* Si0.5Ge0.5(100)-(2×1), with one H on each dimer atom, etch step (*Ge)(*Si)SiH2 → the surface without it + SiH2(g) (SiH2 leaving; once the site has reacted with 1 H2), at the Si that starts bonded to H at 1.49, H at 1.49, Si at 2.35 and Ge at 2.39 Å, whose 2.39 Å bond breaks, whose 2.35 Å bond breaks, 1.22 nm² cell: r2SCAN+rVV10 (remark: its k-points omit Γ, so the gap may be too wide; one random arrangement of the alloy) highest occupied level of the slab (before the step, relative to vacuum) -5.06 eV, lowest unoccupied level of the slab (before the step, relative to vacuum) -3.32 eV, highest occupied level of the slab (after the step, with any gaseous product gone, relative to vacuum) -5.17 eV, lowest unoccupied level of the slab (after the step, with any gaseous product gone, relative to vacuum) -4.48 eV
* Mg-substituted AlAs (F-43m, 1.56% Mg occupancy on the Al site, 3.4×10²⁰ cm⁻³), periodic dopants in charge state q = 0, undoped lattice parameters from r2SCAN, w/o SOC: TASK on r2SCAN geometries (remark: not checked against measurements) Fermi level below the valence band edge 0.082 eV, Fermi level below the conduction band edge 2.501 eV
* pristine Rh(111) surface, reaction WF5* → WF4* + F* (further dissociation; following WF6 → WF5* + F*; the grafted W is bonded to three Rh of the surface), periodic surface cell, 0.99 nm²: r2SCAN+rVV10 (remark: r2SCAN+rVV10's magnetism here may be an artefact) Bader charge of the reacting Rh atom at the transition state -0.28 e, Bader charge of the reacting W atom at the transition state 2.69 e, Bader charge of the reacting F atom at the transition state -0.66 e
* solid Ir(C5Me5)(cod), hypothetical molecular crystal, P21/c, primitive cell containing 4 f.u., structure prototype: the Co analog: r2SCAN-D4//rev-vdW-DF2 (remark: the same calculation in rev-vdW-DF2 missed its lab check on differences between like compounds) sublimation enthalpy at 298 K 97.5 kJ/mol
* F/a-HfO2 at 6.7 F atoms nm⁻², surface F atom (bonded to Hf; accepting an H bond from O; 1.6 Å below the adsorbate-free surface's top heavy atom) beside intact adsorbed H2O, θ = 0.84 nm⁻²: HSE06 ΔSCF on r2SCAN+rVV10 geometries (remark: its lab check passed, but had no case like this; one small patch, and a learned potential made the glass; the surface is metastable, as it has a lower form; a bond of the surface opens) core-level F 1s binding energy (from the vacuum level of the adsorbate-free surface, calibrated to one measured line) 690.88 eV
* adsorbate-free NiO(100), etch step SOCl2(g) → Cl (on 1 Ni) + SOCl (on 2 Ni and 1 O), with the surface's Ni-O parted (SOCl2 breaking its S-Cl bond), 1.38 nm^2 surface supercell: rev-vdW-DF2//r2SCAN+rVV10 (remark: not checked against measurements; no Hubbard U; other bonds change too) energy of the same dissociation (from the separated reactants to its lowest product found, which may be bonded otherwise than in the equation) -1.73 eV
* gaseous SnCl2(NHMe2), name: dichloro(dimethylamine)tin: binary-encounter-Bethe (BEB) theory on Hartree-Fock orbitals with an ωB97M-V threshold (remark: this method missed its lab check) peak total electron-impact ionization cross section 17.9 Å²
* ordered Hf0.5Zr0.5O2 in No. 7, (Mg(Hf)–Sr(Hf)) defect complex, polar orthorhombic phase, alternating Hf/Zr (001) layers, charge state 0: DFT-r2SCAN Bader charge of O (one atom 3.2 Å from the defect's centre) -1.33 e, Bader charge of O (one atom 3.3 Å from the defect's centre) -1.36 e, Bader charge of O (one atom 3.7 Å from the defect's centre) -1.38 e, Bader charge of O (mean over 2 atoms 3.8 Å from the defect's centre, the lower in value of 2 sorts there) -1.35 e, Bader charge of O (one atom 3.8 Å from the defect's centre, the higher in value of 2 sorts there) -0.76 e, Bader charge of O (one atom 4.1 Å from the defect's centre) -1.32 e
* 4H-SiC in No. 186, (Cl(C)–P(C)) defect complex, ground-state configuration in each charge state: DD-r2SCAN (remark: not checked against measurements) transition level above valence band (0/-1) 3.14 eV, pressure coefficient of the transition level's height above the valence band (0/-1) 7 meV/GPa, pressure coefficient of the transition level's depth below the conduction band (0/-1) -4 meV/GPa
* ZrSi2 in No. 63, P(i), P kicks out one Si and occupies its site, PH3 and H2 partial pressures of 1 bar each, neglecting compound formation: RPBE on rescaled r2SCAN geometries (remark: not checked against measurements) log10 of the solubility in P atoms per host atom (100 °C) -39.3, log10 of the solubility in P atoms per host atom (400 °C) -21.3, log10 of the solubility in P atoms per host atom (800 °C) -12.8
* rs-CaO (16-f.u. supercell, 2 Ca replaced with Sr), one quasi-random cell, stress-free, space group Fmmm: DFT-PBEsol (remark: not checked against measurements) lowest zone-center optical phonon (32-atom cell, no LO-TO splitting) 136 cm-1, highest zone-center optical phonon (32-atom cell, no LO-TO splitting) 481 cm-1
* WSi2 in No. 139, interstitial H (H(i)) diffusion, tunneling neglected, fastest direction, which lies in the (001) plane, at 1 bar H2, assuming a dilute solution and no compound formation: r2SCAN + harmonic transition-state theory (remark: not checked against measurements) log10 of the permeability in atoms/(m s) (100 °C) -5.3, log10 of the permeability in atoms/(m s) (400 °C) 5.7, log10 of the permeability in atoms/(m s) (800 °C) 10.8
* α-cristobalite SiO2(101) at a hydroxyl coverage of 4.9 nm⁻² (one OH per silanol Si), reaction Mg-O-H* + SiCl4 → Mg-O-SiCl3* + HCl (next cycle's ligand exchange; following O-H* + MgCp2 → O-Mg(C5H5)* + CpH and then O-Mg(C5H5)* + H2O → O-Mg(OH)* + CpH; the grafted Mg is bonded to two O and one OH of the surface), slab area 1.63 nm² per cell: r2SCAN+rVV10 (remark: the starting surface has a lower form) length of the new Si-O bond in the product 1.58 Å, length of the new H-O bond in the product 0.99 Å
* perovskite cell of 8 SrZrO3 units with co-substitution of 1 Zr by Ta and 1 O by N, most favorable arrangement found, cell and ions relaxed, space group P1, pseudo-cubic axes with a ≤ b ≤ c, monodomain fixed-strain response at 0 K: r2SCAN+rVV10 with PBEsol's Born charges and ε∞ (remark: not checked against measurements; the cell is polar, so this may be a frozen ferroelectric's response) permittivity between fields of ±1 MV/cm (along a) 38.2, polarization induced by 1 MV/cm (along a, in the stiffer sense) 3.29 μC/cm², energy density stored at 1 MV/cm (along a, in the stiffer sense) 1.63 J/cm³, polarization induced by 1 MV/cm (along a, in the softer sense) 3.30 μC/cm², energy density stored at 1 MV/cm (along a, in the softer sense) 1.65 J/cm³
* InP, (C(P)–Sn(In)) defect complex, charge 0, atom: C with 1 Sn at 2.18 Å and 3 In at 2.27 Å, part of the defect: PBEsol ΔSCF on r2SCAN geometries (remark: such values missed their lab check; one k-point can split like atoms by about 0.3 eV) core-level C 1s binding-energy shift (relative to C on P's site at charge -1) 0.60 eV
* amorphous In-Zn oxide (In:Zn = 1:1), O atom (neighbours In at 2.05 Å (which has 4 O), In at 2.06 Å (5 O), In at 2.15 Å (6 O); 3.3 Å from the defect) at an O vacancy (charge +2; the missing O was bonded to 4 In; nearest metals In at 2.3 Å, In at 2.5 Å, In at 2.7 Å, In at 2.8 Å and Zn at 3.1 Å), 1 eV broadening, energy scale calibrated to ZnO's measured peak: r2SCAN with half a core hole (remark: such values missed their lab check; a learned potential made the glass; includes a lasting rearrangement of the glass) onset of the O K-edge absorption (where the cross-section reaches 0.25 Mb) 530.72 eV, centroid of the O K-edge absorption (over 528 to 548 eV) 538.18 eV, peak energy of the O K-edge absorption (1st of 2 peaks) 533.1 eV, peak energy of the O K-edge absorption (2nd of 2 peaks) 539.5 eV
* the third transition state in the aqueous cleavage of the Hf-O bond of HfF3-OSi(OH)3 (a cluster model of a silicate of Hf) by HF2⁻, 3 further explicit waters, etchant at 1 mol/L, a path on which the metal first binds the new group; at this point: H transfer: ωB97M-V/SMD//B3LYP-D4 Hf-O Wiberg bond order (bond to the leaving group) 0.38, intrinsic atomic orbital charge on the central Hf 1.88 e, intrinsic atomic orbital charge on the leaving O -0.92 e
* unsaturated As bond with As, Ga and In back-bonds, one each, near the interface of Al2O3 on As-terminated In0.5Ga0.5As(001), 1.4 Å into the In0.5Ga0.5As from interface 2, the lower As-terminated (001) face of In0.5Ga0.5As against Al2O3, total charge 0, reaction: among the atoms of As-H + HCl, a step that breaks As-H, As-H and Ga-As and forms As-As and H-H: DFT-r2SCAN (remark: one path at one site in one model; a more direct path may be much lower; not checked against measurements) forward barrier 1.73 eV, reverse barrier 0.74 eV
* the intermediate in the aqueous oxidation of the Si-Si bond of Si(OH)3-Si(SiH3)2GeH3 (a cluster model of SiGe) by HO2⁻, 3 further explicit waters, etchant at 1 mol/L, multistep oxidation; at this point: adduct: ωB97M-V/SMD//B3LYP-D4 Si-Si Wiberg bond order (bond to the leaving group) 0.77, intrinsic atomic orbital charge on the central Si 1.58 e, intrinsic atomic orbital charge on the leaving Si -0.24 e
* MgAl2O4 in Fd-3m, spinel structure, in tension along [111], other stresses relaxed: RPBE (remark: the same calculation in r2SCAN missed its lab check) ideal tensile strength (first peak of the true stress) 37.3 GPa
* amorphous In-Ga-Zn oxide (In:Ga:Zn = 2:1:2), O atom (bonded to 2 In and 1 Zn at 1.91 to 2.15 Å), defect-free, quenched sample 7: LAK on r2SCAN geometries (remark: such values missed their lab check; a learned potential made the glass) quadrupole coupling C_Q of ¹⁷O -4.90 MHz
* Al2Cu in No. 140, Pt diffusion by exchange with a vacancy, Pt substituting for Al together with an Al vacancy as the initial state, whose lowest-energy solute-vacancy complex places Pt on an Cu site: DFT-r2SCAN (remark: this method missed its lab check) activation energy of diffusion at a fixed vacancy concentration 0.70 eV
* bromellite (BeO), H(i), net spin moment: 0 μB for charge +1, 1 μB for charge 0, metastable defect configuration for charge 0: DFT-r2SCAN (remark: one charge is never the lowest (negative U); such values missed their lab check) relaxation energy (charge +1, from the geometry of charge 0) 3.48 eV, Huang Rhys factor (charge +1, from the geometry of charge 0) 33, effective phonon energy (charge +1, along the +1/0 configuration coordinate) 101 meV, effective phonon energy (charge 0, along the +1/0 configuration coordinate) 82 meV, emission width at 0 K (hole capture at charge 0) 1.12 eV
* hydroxylated monoclinic ZrO2(-111) surface bearing 4.5 bridging OH per nm², reaction O-H* + Ta(NMe2)5 → O-Ta(NMe2)4* + HNMe2 (first ligand exchange), slab area 1.33 nm² per cell: RPBE//r2SCAN+rVV10 (remark: r2SCAN+rVV10 missed its lab check on barriers; the path ends above the lowest product, and the step's own rise may be far lower) overall barrier (largest rise from any state to a later one, desorption included) 1.38 eV
* amorphous In-Ga-Zn-O (In:Ga:Zn = 4:1:1), In atom (with a share of the trapped electrons; neighbours O at 2.09, 2.10, 2.21 and 2.29 Å; nearest metal In at 2.97 Å; 1.62 Å from the defect) at an O vacancy (charge 0; the missing O was bonded to 4 In; nearest metals In at 1.6 Å, In at 1.9 Å, In at 2.0 Å, In at 2.7 Å and In at 3.6 Å): DFT-r2SCAN (remark: a learned potential made the glass) gain of s electrons in the atom's sphere (relative to the same atom without the defect) 0.09
* MgZnO2 (Pmc21) with Ce replacing 6.25% of the Mg atoms, i.e. 1.3×10²¹ Ce atoms per cm³, chemically ordered alloy, periodic neutral impurities, r2SCAN lattice of the undoped host, spin-orbit coupling neglected: HSE06 on r2SCAN geometries (remark: this method missed its lab check) calculated change in the band gap (undoped host with as many electrons in jellium) -0.164 eV, rise of the absorption edge (undoped host with as many electrons in jellium) 0.994 eV, optical effective mass (undoped host with as many electrons in jellium) 0.473 m_e, unscreened plasma energy (undoped host with as many electrons in jellium) 1.96 eV
* amorphous In-Ga-Zn-O (In:Ga:Zn = 2:3:1), Ga atom (with a share of the trapped electrons; neighbours O at 1.88, 1.90 and 2.02 Å; nearest metal Ga at 2.44 Å; 1.7 Å from the defect) at an O vacancy (charge 0; the missing O was bonded to 2 Ga and 1 Zn; nearest metals Ga at 1.6 Å, Ga at 1.7 Å, Zn at 2.7 Å, Ga at 3.4 Å and Zn at 3.5 Å): r2SCAN ΔSCF (remark: not checked against measurements; a learned potential made the glass) core-level Ga 2p binding-energy shift (relative to its element's mean in the defect-free film) 0.07 eV
* gas-phase formation of MoO(SiCl3)F3 and HF from MoOF4 and SiHCl3 by silylation: ωB97M-V//ωB97X-D3(BJ) (remark: not checked against measurements) reaction enthalpy at 298 K 94.2 kJ/mol, Gibbs energy of reaction at 100 °C and 1 bar 98.1 kJ/mol, Gibbs energy of reaction at 200 °C and 1 bar 99.9 kJ/mol, Gibbs energy of reaction at 300 °C and 1 bar 101.6 kJ/mol, Gibbs energy of reaction at 400 °C and 1 bar 103.3 kJ/mol
* N-site-doped GaN (P63mc, [P]/([P]+[N]) = 6.25%, N_P = 2.7×10²¹ cm⁻³), periodic dopants in charge state q = 0, undoped lattice parameters from r2SCAN, w/o SOC: TASK on r2SCAN geometries (remark: not checked against measurements) band velocity relative to the undoped band's (corrected for the array's band folding, conduction band, at the level that one electron per dopant would reach) 1, spectral weight kept by the unfolded band (conduction band, at the level that one electron per dopant would reach) 79 %, share of the band on P (conduction band, at the level that one electron per dopant would reach) 0.8 %, share of the band on the replaced atom before doping (conduction band, at the level that one electron per dopant would reach) 4.0 %
* sinoite (Si2N2O), (P(Si)–P(Si)) defect complex, charge -1, spin 1/2, about C1 symmetry, nucleus: Si with 1 O at 1.63 Å and 3 N at 1.70 to 1.74 Å, 3.8 Å from the atom with the most spin: DFT-HSE06 (remark: this charge is never the stable one; the isotropic part lacks core polarization) isotropic ²⁹Si hyperfine coupling a -3.92 MHz, axial ²⁹Si hyperfine coupling b (A∥ = a + 2b) -0.53 MHz
* gas-phase abstraction Ru(CH3)Cp(CO)2 + O → Ru(CH2)Cp(CO)2 + OH: r2SCAN-D4//ωB97X-D3(BJ) (remark: the same calculation in ωB97M-V missed its lab check on activation energies; one step's saddle wasn't found in DFT) transition-state enthalpy at 298 K (relative to the separated reactants, triplet path, step 1 of 2) -45.0 kJ/mol
* wurtzite ZnO in P63mc, interstitial Fe, charge +3, 5 unpaired electrons, no free-carrier scattering, 1e20 defects/cm³, averaged over directions: r2SCAN + T-matrix and Boltzmann transport (remark: this method missed its lab check on dopants that give free carriers; the defect's scattering is probably a little low; leaves out scattering by the defect's spin or reorientation) lattice thermal conductivity at 300 K (with only the defect's force-constant change, as if it had no mass) 20.1 W/(m K)